Pd (single atom) / free-standing pristine 1L 1H-MoS2 by rev-vdW-DF2 on r2SCAN+rVV10 geometries (remark: the same calculation in r2SCAN+rVV10 missed its lab check) → Eb at the lowest-energy site, relative to the free atom (positive = bound) 2.34 eV
V_O near the a-HfO2/a-In3GaZn2O8 interface, 6.3 Å into the amorphous In3GaZn2O8 from interface 2, total charge +1, reaction: H in the O vacancy → the vacancy + H on a nearby anion by HISS + transition-state theory with a kT/h prefactor (remark: one path at one site in one model; may include a change elsewhere in the stack; the products have a lower arrangement; not checked against measurements) → log10(k_rev/s⁻¹) with zero-point energy correction at 125 °C -2.1, log10(k_rev/s⁻¹) with zero-point energy correction at 400 °C 4.3
single gas-phase pair of neutral Co and La atoms, lowest electronic state found, head-on collision, by centre-of-mass energy by scalar-relativistic CCSD(T) (remark: not checked against measurements; less sure, as one determinant describes the pair poorly) → distance of closest approach at 1 eV 1.642 angstrom, distance of closest approach at 3 eV 1.581 angstrom, distance of closest approach at 10 eV 1.454 angstrom, distance of closest approach at 30 eV 1.282 angstrom
decomposition of adsorbed cyclo[CH(SiI2)CHCHCHCH] to adsorbed cyclo[CH(SiI)CHCHCHCH] and adsorbed I on Si-terminated PtSi(011) (cell axes b < a < c) by r2SCAN+rVV10//rev-vdW-DF2 (remark: not checked against measurements) → ΔEr (each adsorbed species calculated separately) -0.41 eV
clean (100)-oriented TiN surface, reaction [C4H11O3Si]* + Ru(tmm)(CO)3 → [C4H11O3Si]Ru(tmm)(CO)2* + CO (Ru(tmm)(CO)3 = tricarbonyl(trimethylenemethane)ruthenium) at a full inhibitor layer of butyltrihydroxysilane (bound by Si(nBu)(OH)3 → SiC4H11O3* + ½ H2; 5.6 per nm²), 1.78 nm² cell by optB88-vdW//r2SCAN+rVV10 (remark: not checked against measurements; from a constrained structure, not a true saddle; its electronic state is in doubt) → energy barrier with respect to the adsorbed state 8.30 eV
reaction Rh(acac)* → Rh* + acac* on Rh(111), acac: acetylacetonate by harmonic transition-state theory on optB88-vdW//rev-vdW-DF2 (remark: the same calculation in rev-vdW-DF2 missed its lab check on barriers; the saddle has no imaginary mode on a rigid slab) → 200 °C forward rate constant, log10(k/s⁻¹) 6.0, 300 °C forward rate constant, log10(k/s⁻¹) 7.1, 400 °C forward rate constant, log10(k/s⁻¹) 7.8, log₁₀(k_−1/s⁻¹), reverse step, per site with θ = 1 for each reacting adsorbate, T = 300 °C 10.1
O out-diffusion at the Al/Ni-terminated NiAl(110) surface, 1.4 O atoms/nm², from its most stable site 2.15 to 4.3 Å deep to that up to 2.15 Å deep by rev-vdW-DF2 (remark: not checked against measurements) → pre-exp. factor (300 °C) 6.2e+12 s⁻¹
electron-induced loss of a singly charged iodine cation from gas-phase SnBrI leaving neutral SnBr and 2 free electrons by r2SCAN-D4//ωB97X-D3(BJ) (remark: not checked against measurements) → thermochemical threshold at 0 K 13.11 eV
the gas-phase dissociative ionization e⁻ + Sn(nBu)Cl3 → SnCl3⁺ + nBu + 2 e⁻ by B2GP-PLYP-D3(BJ)//ωB97X-D3(BJ) (remark: not checked against measurements) → thermochemical threshold at 0 K 11.54 eV
ordered Hf0.5Zr0.5O2 (Pc), tungsten interstitial defect, an ordered alloy, in the lowest form on its migration path by hybrid DFT (HSE06) (remark: a rival form or path lies close; not checked against measurements) → min eig(Pij), elastic dipole tensor, q = +2, EF − E_VBM = 0 (positive for expansion) 14.4 eV, P2 (principal elastic dipole components ordered P1 ≤ P2 ≤ P3, positive = expansive), q = +2, EF = E_VBM 23.6 eV, highest elastic dipole principal value for the defect with charge +2, Fermi level at the top of the valence band (expansion positive) 28.0 eV
substitutional Cl on the O site in amorphous In-Ga-O (In:Ga = 1:1), at an O site originally bonded to Ga at 2.02 Å, In at 2.09 Å, In at 2.17 Å, In at 2.33 Å by DFT (r2SCAN) (remark: a learned potential made the glass; not checked against measurements; one site in one model; the ion has left its site, so it's more like an interstitial near a neutral vacancy) → (−/+) defect level below the bottom of the conduction band -0.32 eV
bare tungsten(110), full inhibitor layer of 3-hexyne (bound by hexyne → C6H9* + ½ H2), 1.48 nm² cell, 3.4 molecules per nm² by r2SCAN+rVV10 (remark: this method missed its lab check on layers' densities and losses) → total reaction energy of the layer divided by its number of molecules -3.79 eV, reaction energy of putting back the most weakly held molecule -2.96 eV